Calculated properties

With HSE06@PBE, we obtain for a 2D sheet of GaSe (strained +2.4% along both in-plane axes) a calculated E_gap of 2.4 eV. With PBE0@PBE, we obtain for MgCdZn2O4 in Amm2 (-1% [100] uniaxial strain) a calculated E_gap of 3.0 eV.